{"compound": "diamond cubic Si", "space_group": "Fd-3m", "system": "Ge on Si's site next to interstitial Si, charge -1, spin 1/2, about Cs symmetry, nucleus: Si with 4 Si at 2.33 to 2.35 Å, 3.99 Å from the atom with the most spin, mean of 2 alike", "method": "DD-PBE0 on HSE06 geometries", "remark": "probably depends on the cell's size; sensitive to the k-mesh; the isotropic part lacks core polarization", "isotropic ²⁹Si hyperfine coupling a [MHz]": -35.6, "axial ²⁹Si hyperfine coupling b (A∥ = a + 2b) [MHz]": -0.34}
{"compound": "beta-Si3N4", "system": "oxygen at an interstitial site complexed with a germanium atom occupying a silicon lattice site, charge -1, spin 1/2, about C1 symmetry, nucleus: Si with 4 N at 1.71 to 1.74 Å, 2.84 Å from the atom with the most spin", "method": "DD-PBE0 on HSE06 geometries", "remark": "this charge is never the stable one; the isotropic part lacks core polarization", "isotropic ²⁹Si hyperfine coupling a [MHz]": 2.45, "axial ²⁹Si hyperfine coupling b (A∥ = a + 2b) [MHz]": -0.86}
{"compound": "α-quartz SiO2", "space_group": "P3221", "system": "Cr on Si's site, charge -1, spin 3/2, about C2 symmetry, nucleus: Si with 4 O at 1.57 to 1.63 Å, 3.2 Å from the atom with the most spin, mean of 2 alike", "method": "DFT-HSE06", "remark": "the isotropic part lacks core polarization", "isotropic ²⁹Si hyperfine coupling a [MHz]": -8.61, "axial ²⁹Si hyperfine coupling b (A∥ = a + 2b) [MHz]": -0.74}
{"compound": "3C-SiC", "space_group": "#216", "system": "nitrogen at an interstitial site, 3C polytype, charge +2, spin 1/2, about C2v symmetry, nucleus: Si with 4 C at 1.84 to 1.89 Å, 2.65 Å from the atom with the most spin, mean of 2 alike", "method": "DFT-HSE06", "remark": "the isotropic part lacks core polarization", "isotropic ²⁹Si hyperfine coupling a [MHz]": -42.1, "axial ²⁹Si hyperfine coupling b (A∥ = a + 2b) [MHz]": -14.2}